{"formula": "transition state for the gas-phase ligand-exchange reaction MoO2I2 + TiCl4 → MoO2ClI + TiCl3I", "case": "S = 0 pathway, step 2 of 2", "xc": "ωB97X-D3(BJ)", "magnitude of ν_imag [cm⁻¹]": 60, "Hirshfeld charge of the first reactant fragment [e]": 0.11}
{"formula": "transition state of the gas-phase ligand exchange Ti(CH3)2Cp2 + Zn(C2H5)2 → Ti(C2H5)(CH3)Cp2 + Zn(C2H5)(CH3)", "case": "S = 0 pathway", "xc": "ωB97X-D3(BJ)", "magnitude of ν_imag [cm⁻¹]": 103, "additional inter-reactant Ti–Zn bond distance [Å]": 2.65, "Mayer bond index of the additional Ti–Zn bond joining the two reactants": 0.24, "Hirshfeld charge of the first reactant fragment [e]": 0.05}
{"formula": "the transition state of the gas-phase ligand exchange Ir(Me-amd)(CO)2 + SiH3N(CH3)2 → Ir(N(CH3)2)(CO)2 + SiH3N(C(CH3)(NCH3))(CH3)", "case": "singlet path, step 2 of 2; Me-amd: N,N'-dimethylacetamidinate", "xc": "ωB97X-D3(BJ)", "magnitude of ν_imag [cm⁻¹]": 56, "Hirshfeld charge of the first reactant fragment [e]": 0.13}
{"formula": "the transition state of the gas-phase protolysis RuF5 + HCl → RuClF4 + HF", "case": "quartet path", "xc": "ωB97X-D3(BJ)", "magnitude of ν_imag [cm⁻¹]": 771, "Hirshfeld charge of the first reactant fragment [e]": -0.12, "integrated spin density on the atoms of reactant 1": 2.98}
{"formula": "transition state of the gas-phase reaction Ru(EtCp)(dmpd) + Si(NH2)4 → Ru(dmpd)(NH2) + Si(NH2)3(cyclo[C(CH2CH3)CHCHCHCH])", "case": "singlet path, step 1 of 2; second reactant: a molecular model of an amino group; surface modeled: silicon nitride; dmpd: 2,4-dimethylpentadienyl", "xc": "ωB97X-D3(BJ)", "remark": "another of the model's groups binds in the highest saddle, which may lie too low", "magnitude of ν_imag [cm⁻¹]": 95, "additional inter-reactant Ru–N bond distance [Å]": 2.13, "Mayer bond index of the additional Ru–N bond joining the two reactants": 0.56, "Hirshfeld charge of the first reactant fragment [e]": 0.02}
{"formula": "transition state of the gas-phase oxidative addition MoHCp(CO)2 + CH3OH → MoH2(CH3O)Cp(CO)2", "case": "S = 0 pathway", "xc": "ωB97X-D3(BJ)", "magnitude of ν_imag [cm⁻¹]": 1134, "additional inter-reactant C–H bond distance [Å]": 1.82, "Mayer bond index of the additional C–H bond joining the two reactants": 0.14, "Hirshfeld charge of the first reactant fragment [e]": 0.18}
{"formula": "transition state of the gas-phase protolysis Co(acac)2 + HI → Co(acac)I + Hacac", "case": "quartet path; Hacac: acetylacetone (enol), acac: acetylacetonate", "xc": "ωB97X-D3(BJ)", "magnitude of ν_imag [cm⁻¹]": 30, "Hirshfeld charge of the first reactant fragment [e]": 0.37, "integrated spin density on the atoms of reactant 1": 2.99}
{"formula": "transition structure for IrH(CH2CHCH2)(CH3)(CO)2 formation from Ir(CH2CHCH2)(CO)2 and CH4 by gas-phase oxidative addition", "case": "S = 0 pathway", "xc": "ωB97X-D3(BJ)", "magnitude of ν_imag [cm⁻¹]": 921, "Hirshfeld charge of the first reactant fragment [e]": -0.01}
{"formula": "the fifth transition state in the aqueous cleavage of the Si-N bond of Si(NH2)3-N(CH3)SiH3 (a cluster model of SiCN) by HF with H3O⁺", "case": "3 further explicit waters, etchant at 1 mol/L, its parts already together, associative path; at this point: H transfer", "xc": "B3LYP-D4/C-PCM", "magnitude of the imaginary frequency ν‡ [cm⁻¹]": 712}
{"formula": "the transition state of the gas-phase oxidative addition RhH(CO)3 + SiHCl3 → RhH2(SiCl3)(CO)3", "case": "singlet path", "xc": "ωB97X-D3(BJ)", "magnitude of ν_imag [cm⁻¹]": 18, "Hirshfeld charge of the first reactant fragment [e]": 0.01}
{"formula": "transition state for the gas-phase ligand-exchange reaction GeCl4 + SiF4 → GeCl3F + SiClF3", "case": "S = 0 pathway", "xc": "ωB97X-D3(BJ)", "magnitude of ν_imag [cm⁻¹]": 102, "Hirshfeld charge of the first reactant fragment [e]": 0.18}
{"formula": "transition state for anionic OH⁻ cleavage of the In-O bond in the In2O3 model cluster InF2(H2O)-OIn(OH)2(H2O), in aqueous solution", "case": "3 further explicit waters, etchant at 1 mol/L, hydrolysis; at this point: In-O breaks", "xc": "B3LYP-D4/C-PCM", "magnitude of the imaginary frequency ν‡ [cm⁻¹]": 67}
{"formula": "the transition state of the gas-phase protolysis ReCl5 + HN(CH3)2 → Re(N(CH3)2)Cl4 + HCl", "case": "triplet path", "xc": "ωB97X-D3(BJ)", "magnitude of ν_imag [cm⁻¹]": 985, "Hirshfeld charge of the first reactant fragment [e]": -0.16, "integrated spin density on the atoms of reactant 1": 1.99}
{"formula": "transition state of the gas-phase abstraction Ni(dmap)2 + CH3 → Ni(CH3N(CH3)CH2CH(CH2)O)(dmap) + CH4", "case": "doublet path; dmap: 1-dimethylamino-2-propoxide", "xc": "ωB97X-D3(BJ)", "magnitude of ν_imag [cm⁻¹]": 1790, "Hirshfeld charge of the first reactant fragment [e]": 0.04, "integrated spin density on the atoms of reactant 1": 0.51}
{"formula": "transition state for the gas-phase ligand-exchange reaction Co(CH2CHCH2)(CO)3 + BCl3 → CoCl(CO)3 + BCl2CH2CHCH2", "case": "S = 0 pathway, step 2 of 2", "xc": "ωB97X-V", "magnitude of ν_imag [cm⁻¹]": 44, "Hirshfeld charge of the first reactant fragment [e]": 0.22}
{"formula": "transition state of the gas-phase protolysis WHCp2Cl + HCl → WCp2Cl2 + H2", "case": "S = 0 pathway", "xc": "ωB97X-D3(BJ)", "magnitude of ν_imag [cm⁻¹]": 510, "additional inter-reactant W–H bond distance [Å]": 2.47, "Mayer bond index of the additional W–H bond joining the two reactants": 0.16, "Hirshfeld charge of the first reactant fragment [e]": 0.52}